First-principles data

HISS predicts that Ta_Hf in monoclinic HfO2 (total magnetization (μB): 0 for q = +1, 1 for q = 0) (remark: this method missed its lab check) has a (0/+) donor level above the valence band of 5.07 eV and a (0/+) donor level below the conduction band of 1.51 eV.